Simulation summary

Within PBE0-D3(BJ)//ωB97X-D3(BJ), the gas-phase dissociative electron attachment e⁻ + Hmmp → CH3OCH2C(CH3)2⁻ (as loosely held pieces) + OH (parent molecule: 1-methoxy-2-methyl-2-propanol) (remark: not checked against measurements) is found to have a minimum energy thermochemically required for the reaction at 0 K of 3.01 eV.
an O vacancy with added S near the interface of amorphous Al2O3 on amorphous InGaZnO4 (0.2 Å into the amorphous InGaZnO4 from interface 1) was studied in DFT (r2SCAN) (remark: one site in one model; the glass itself may hold the carrier; includes a wider rearrangement of the stack; the same calculation in HSE06 missed its lab check), where its thermodynamic charge-state transition energy (+4/+2) measured from the valence band top of amorphous InGaZnO4 equals 1.27 eV.
gaseous Sn(hmds)2 (name: bis(bis(trimethylsilyl)amido)tin) was studied in ωB97X-D3(BJ), where its zero-point energy equals 12.565 eV.
Within r2SCAN+rVV10, (Zn, Si)-codoped w-GaN with Zn on 16.7% and Si on 16.7% of cation sites ((0001) film, equibiaxial strain +2%, one SQS realization, cell contents Ga32Zn8Si8N48) (remark: not checked against measurements) is found to have a k_t² of 2.8 %.
gaseous [Sc(OEt)3]2 was studied in PBE0-D3(BJ), where its dipole moment μ equals 0.01 D, its ε_HOMO equals -7.08 eV, its computed HOMO/LUMO gap, ΔE_H-L equals 6.43 eV, its ZPE equals 1105.8 kJ/mol, its standard absolute molar entropy, 298 K equals 832 J/(mol K) and its harmonic wavenumber of the strongest infrared band equals 1211 cm⁻¹.
An O atom (bonded to 2 Ga and 1 Zn at 1.84 to 2.05 Å) in amorphous InGaZnO4 (cooled at 3 K/ps) (defect-free, quenched sample 4) was studied in LAK on r2SCAN geometries (remark: such values missed their lab check; a learned potential made the glass), where its ¹⁷O quadrupole coupling constant (C_Q) equals 4.73 MHz.
the gas-phase reaction Ir(MeCp)(C2H4)2 → Ir(C2H4)2 + MeCp was studied in a collision-limit estimate on ωB97M(2)//PBE0-D3(BJ) (remark: not checked against measurements; far from the other functionals), where its upper limit of log10 k∞ (k∞ in s⁻¹) at 200 °C equals -23.1, its upper limit of log10 k∞ (k∞ in s⁻¹) at 300 °C equals -15.5 and its upper limit of log10 k∞ (k∞ in s⁻¹) at 400 °C equals -10.1.
Within hybrid DFT (HSE06), C in an interstitial position in zinc-blende SiGe in #216 (an ordered alloy, charge +1, spin 1/2, about C2v symmetry, nucleus: C with 2 Si at 1.84 Å and 1 Ge at 1.88 Å, part of the defect and with the most spin) (remark: sensitive to the k-mesh; rough, as it's sensitive to the k-mesh) is found to have a principal ¹³C hyperfine coupling constant of smallest magnitude of 13.4 MHz, a middle principal component of the carbon-13 HFC tensor (ordered by magnitude) of 13.9 MHz, an A(¹³C) principal value (largest in magnitude) of 169 MHz and a core-polarization contribution to the ¹³C isotropic hyperfine coupling constant of -62.0 MHz.
silver orthoborate in #155 (DFT-r2SCAN optimised crystal structure) was studied in DFT (PBEsol) (remark: the lattice has imaginary phonons at 295 K in one or more functionals), where its product of bulk resistivity and electron mean free path for current along a, with constant mean free path equals 88.7 ×10⁻¹⁶ Ω m², its ρ₀λ product along c (constant mean free path approximation) equals 70.8 ×10⁻¹⁶ Ω m² and its ρ_0λ from the directionally averaged conductivity in the constant-mean-free-path approximation equals 81.8 ×10⁻¹⁶ Ω m².
a zero-bias junction of FE Hf0.5Zr0.5O2(111) (Pca2_1) with Mo-terminated MoN(0001) on both sides (6 cation layers, ordered cation arrangement, NiAs-type MoN pseudomorphic to the film, single ferroelectric domain, abrupt junctions, P relative to centrosymmetric cubic fluorite) was studied in RPBE on r2SCAN+rVV10 geometries (remark: not checked against measurements; the electrode is strained by up to 5.4%), where its out-of-plane internal field E_int in the film (positive if parallel to the polarization) equals -1.7 MV/cm.
Within r2SCAN + SOC + Boltzmann transport with a constant relaxation time, the hafnium iridium boride HfIr3B4 in #176 (DFT-r2SCAN optimised crystal structure) (remark: the same calculation in r2SCAN missed its lab check on Hall coefficients for a constant mean free path; so anisotropic that a polycrystal's value can lie far from the mean) is found to have a weak-field ordinary Hall coefficient at 295 K with the magnetic field along the a axis of -6.02 ×10⁻¹⁰ m³/C, an ordinary weak-field Hall coefficient at 295 K with the field along the c axis (negative for electron-like carriers) of 1.06 ×10⁻¹⁰ m³/C and an ordinary Hall effect (OHE) coefficient averaged over orientations at 295 K (weak field, negative for electrons) of -3.66 ×10⁻¹⁰ m³/C.
Within ωB97M(2)//PBE0-D3(BJ), the gas-phase reaction BH2(SiH3) → BH2 + SiH3 (remark: not checked against measurements) is found to have a bond dissociation enthalpy at 298 K of 360.1 kJ/mol.
an antiparallel bilayer of SnS2 sliding from AbC AcB to AbC BaC stacking (under a vertical pressure of 4 GPa, sites lettered from the bottom, anions in capitals) was studied in r2SCAN+rVV10 (remark: not checked against measurements), where its C11 (2D, monolayer) equals 81.4 N/m and its C12 (2D, monolayer) equals 19.9 N/m.
An F atom (in F4H3MoN2; bonded to Mo; accepting an H bond from N) of the adsorbed product of the step N-MoF5* + N2H4 → N-MoF4(NHNH2)* + HF (earlier: MoF6 binds at N-H and loses F as HF) on β-Si3N4(0001) with 6.0 NH2 and 6.0 NH per nm² (coverage 0.67 per nm²) was studied in r2SCAN on r2SCAN+rVV10 geometries (remark: the product may have lower forms), where its Q_Bader of F (ground state) equals -0.69 e, its F Bader charge (core-hole state, incl. hole charge) equals 0.01 e and its number of electrons gained by the adsorbate on core-hole formation from Bader analysis, which overestimates the charge transfer equals 0.35.
Within r2SCAN+rVV10, the reaction Ru(EtCp)2 → C14H17Ru* + H* (by C-H scission; Ru(EtCp)2 = bis(ethylcyclopentadienyl)ruthenium) at a full inhibitor layer of hexanethiol (bound by HexSH → C6H13S* + ½ H2; 5.7 per nm²), less one molecule per cell, on bare Ru(0001) (1.57 nm² cell) is found to have a Bader charge of the reacting C atom at the transition state of -0.17 e and a Bader charge of the reacting H atom at the transition state of -0.07 e.
B migration by the interstitial mechanism in Mo in Im-3m (at the highest saddle for diffusion in three dimensions, B next to 4 Mo) was studied in DFT (r2SCAN), where its Bader charge on B equals -0.82 e and its V_Bader(B) equals 8.8 Å^3.